1. NiO in Fm-3m, at 300 K: r2SCAN+U 50% thermal conductivity accumulation frequency 83 1/cm, 90% thermal conductivity accumulation frequency 234 1/cm
2. orthorhombic LiH$_{2}$PO$_{3}$ (lithium dihydrogen phosphite) in Pna2$_{1}$, orthorhombic: r²SCAN (remark: without LO-TO splitting) maximum zone-center phonon frequency (no LO-TO splitting) 2733 1/cm
3. orthorhombic Ag$_{2}$BaGeSe$_{4}$ in I222, orthorhombic: r2SCAN+rVV10 and r2SCAN frequency ω of the strongest infrared-active mode 273 1/cm, I$_{IR}$ of the strongest band 214 km/mol, sum of IR intensities 1101 km/mol, maximum polar-mode LO frequency ω$_{LO}$ 289 1/cm
4. CaFeSnF6 in P42nm: r2SCAN+U (remark: has imaginary modes) maximum imaginary frequency in the phonon spectrum (given as negative) -69 1/cm, largest phonon frequency in the Brillouin zone 506 1/cm, maximum longitudinal phonon frequency at the Gamma point 504 1/cm
5. cubic FeNaCs$_{2}$F$_{6}$ in Fm-3m, cubic: r2SCAN+U (remark: without LO-TO splitting) maximum zone-center phonon frequency (no LO-TO splitting) 486 1/cm
6. Ba8Bi4O17 in P1: r²SCAN (remark: without LO-TO splitting) maximum zone-center phonon frequency (no LO-TO splitting) 619 1/cm
7. orthorhombic Ta$_{3}$La$_{2}$O$_{8}$S$_{2}$ in Pnnm, orthorhombic, at 600 K: r²SCAN phonon thermal conductivity along the a axis 2.5 W m⁻¹ K⁻¹, κ$_{ph}$ ∥ b 1.7 W m⁻¹ K⁻¹, lattice thermal conductivity along the c axis 3.3 W m⁻¹ K⁻¹
8. orthorhombic CdPt$_{3}$ in Cmmm, orthorhombic: r²SCAN one-dimensional r.m.s. amplitude of vibration of platinum atoms at 298 K 0.073 Å, one-dimensional r.m.s. amplitude of vibration of cadmium atoms at 298 K 0.074 Å